Calculated properties

tetragonal SrRhSn [P4/nmm], (100) surface, d_slab = 6.7 Å / DFT-PBEsol / electronic density of states near the Fermi level (within about 0.2 eV): 0.534 states/eV per atom
trigonal LaIrSbO6 [P312] / DFT-PBEsol / electronic density of states near the Fermi level (within about 0.2 eV): 0.542 states/eV per atom / spin polarization around the Fermi energy: -77.74 % / Hill-averaged shear modulus G_H: 50.15 GPa / polycrystalline Young's modulus (Hill): 134.8 GPa / elastic tensor component C11: 243.8 GPa / elastic tensor component C12: 139.7 GPa
Sc2Pt2Ga, (100) film, ~8 Å thick, indexed on the ordered crystal's axes, outermost Ga replaced by Al / DFT-PBEsol / electronic density of states near the Fermi level (within about 0.2 eV): 0.756 states/eV per atom
monoclinic Ta5Cu [C2/m], (110) surface, d_slab = 6.4 Å / r2SCAN+SOC / electronic density of states near the Fermi level (within about 0.2 eV): 0.962 states/eV per atom
hexagonal Zr3RhCo2Ga3 [P-62m], (10-10) surface, d_slab = 18.0 Å / DFT-r2SCAN / electronic density of states near the Fermi level (within about 0.2 eV): 0.712 states/eV per atom
orthorhombic TiMoSi [Pnma], (001) surface, d_slab = 8.0 Å / DFT-HSE06 / electronic density of states near the Fermi level (within about 0.2 eV): 0.376 states/eV per atom
MnAl3, (100) film, thickness ≈ 9 Å, Zn substituted for the outermost Al / DFT-PBEsol / electronic density of states near the Fermi level (within about 0.2 eV): 0.518 states/eV per atom / spin polarization around the Fermi energy: -14.94 % / maximum spin magnetic moment on a single atom: 3.168 Bohr magnetons
trigonal Rh2Au3Zn4 [P-3m1], (11-20) surface, d_slab = 8.6 Å / DFT-HSE06 / electronic density of states near the Fermi level (within about 0.2 eV): 0.254 states/eV per atom
tetragonal CaY2Cu [P4/mmm] / DFT-HSE06 / electronic density of states near the Fermi level (within about 0.2 eV): 0.624 states/eV per atom / average band velocity magnitude at E_F: 3.787 10⁵ m/s
tetragonal MoNi8 [I4/mmm], (100) surface, d_slab = 3.7 Å / DFT-PBEsol / electronic density of states near the Fermi level (within about 0.2 eV): 1.615 states/eV per atom / spin polarization around the Fermi energy: -58.59 % / maximum spin magnetic moment on a single atom: 0.672 Bohr magnetons
Mn3N2 [R-3c], (0001) surface, 9.1 Å film / MS-B86bl / electronic density of states near the Fermi level (within about 0.2 eV): 0.776 states/eV per atom / spin polarization around the Fermi energy: 8.82 % / maximum spin magnetic moment on a single atom: 3.077 Bohr magnetons
Y5RuCu4, (110) film, thickness: approx. 7 Å / optPBE-vdW / electronic density of states near the Fermi level (within about 0.2 eV): 0.846 states/eV per atom
Ba2Mg3Pt2 [C2/m] / BEEF-vdW / electronic density of states near the Fermi level (within about 0.2 eV): 0.487 states/eV per atom
SnGeSe3 [P-31m], sheet, 2 layers / DFT-HSE06 / electronic density of states near the Fermi level (within about 0.2 eV): 0.343 states/eV per atom
orthorhombic NiIn2 [Fddd], (010) surface, d_slab = 4.7 Å / DFT (LDA) / electronic density of states near the Fermi level (within about 0.2 eV): 0.730 states/eV per atom
Pt4NiAg [P4/mmm] / BEEF-vdW / electronic density of states near the Fermi level (within about 0.2 eV): 1.031 states/eV per atom / spin polarization around the Fermi energy: -13.18 % / maximum spin magnetic moment on a single atom: 0.786 Bohr magnetons
ZrTiMoPd [F-43m], (110) surface, 6.8 Å film / DFT-r2SCAN / electronic density of states near the Fermi level (within about 0.2 eV): 0.925 states/eV per atom
CaPb [P4/mmm], (101) surface, 11.2 Å film / DFT (LDA) (remark: doubtful) / electronic density of states near the Fermi level (within about 0.2 eV): 0.587 states/eV per atom
orthorhombic Mo2BC [Cmcm], (001) surface, d_slab = 9.1 Å / DFT-PBEsol / electronic density of states near the Fermi level (within about 0.2 eV): 0.518 states/eV per atom
η-AuSn4 [Ccce], (001) surface, 9.8 Å film / DFT-r2SCAN (remark: doubtful) / electronic density of states near the Fermi level (within about 0.2 eV): 0.398 states/eV per atom
tetragonal Hf2CN [P4/nmm], (110) surface, d_slab = 6.8 Å / mBEEF / electronic density of states near the Fermi level (within about 0.2 eV): 0.203 states/eV per atom
rhombohedral NiAgCu2 [R3m], (11-20) surface, d_slab = 6.6 Å / DFT-PBEsol / electronic density of states near the Fermi level (within about 0.2 eV): 0.681 states/eV per atom / spin polarization around the Fermi energy: -32.37 % / maximum spin magnetic moment on a single atom: 0.478 Bohr magnetons
BaPdNiZn [R3m], (11-20) surface, 6.5 Å film / DFT-r2SCAN / electronic density of states near the Fermi level (within about 0.2 eV): 0.611 states/eV per atom
tetragonal BaIr2As2 [I4/mmm], (100) surface, d_slab = 8.1 Å / MS-PBEl / electronic density of states near the Fermi level (within about 0.2 eV): 0.323 states/eV per atom